According to r²SCAN, NiSbAs [Pmn21] has a shear modulus of 52.9 GPa, a Young's modulus of 136 GPa, a Poisson ratio of 0.29, a density of 7.58 g/cm³, a hydrostatic bulk modulus of 108 GPa and a universal anisotropy index of 1.4.

At the r²SCAN level, Ca3Pt2As4 [C2/m] shows a bulk modulus of 77 GPa.

According to r2SCAN+rVV10, GeAsP [P1] has a volume of 22.4 Å³ per atom.

According to r²SCAN, Zr3Ta2C5 [R-3m] has a mean Bader charge (Zr) of 1.98 e, a mean Bader charge (Ta) of 2.04 e and a mean Bader charge (C) of -2.00 e.